DFT results

crystal	space group	case	method	remark	result
Sr2PtGe	R3m	-	DFT (LDA)	-	compression modulus 34 GPa
Sn₃Pb₃STe₅	Cm	-2.4% biaxial strain in the (001) plane	hybrid DFT (HSE06)	-	a-axis lattice constant 23.11 Å; b 4.383 Å; c-axis length 8.014 Å; volumetric mass density 7.177 g/cm3; average nearest-neighbour interatomic distance 2.986 Å; distance from tin to the closest atom in its first coordination shell 2.623 Å
GaSc₃N₃As	P3m1	on the lattice of GaIn3N3As	SevenNet-l3i5 (machine-learned potential)	-	compression modulus 82 GPa
ScPt2Ga7	I4/mmm	+2.4% biaxial strain in the (110) plane, other dimensions held	DFT (PBEsol)	-	calculated VBM–CBM gap 0.00 eV
Rb3TcO4	I-42m	-	hybrid DFT (HSE06)	-	calculated lowest direct bandgap 2.607 eV
TaVPd₄Ni₂	C222	-	PET-OMat-S (machine-learned potential)	-	G_Hill 73.21 GPa; Hill-averaged Young's modulus 194.8 GPa; Poisson's ratio νH in the Hill approximation 0.330; longitudinal acoustic velocity (polycrystalline average) 5.036 km/s; aggregate shear-wave velocity VS 2.534 km/s; elastic Debye temperature θD 350.1 K
HfZrSnS₃Se₃	Cm	-	rev-vdW-DF2	doubtful	imaginary part of the refractive index at 589 nm 1.710
Y2Cu2Se	P-6m2	-	hybrid DFT (HSE06)	-	atomic volume 21.6 Å^3/atom
MoCr₃Al₂C₂	P3m1	+0.5% biaxial strain in the (10-10) plane	vdW-DF-C09	-	near-Fermi-level density of states (DOS, window half-width ≈ 0.2 eV) 0.766 states/eV per atom
ScAsSeTe₂	R-3m	on the lattice of ScSbSeTe2	rev-vdW-DF2	-	calculated VBM–CBM gap 0.24 eV
Na₂PuCl₆	C2/m	-	DFT (PBEsol)	-	atomic volume 28.6 Å^3/atom
Al₂MoO₆	P-31m	-	TASK	-	mh* (harmonic average over directions) 0.797 m₀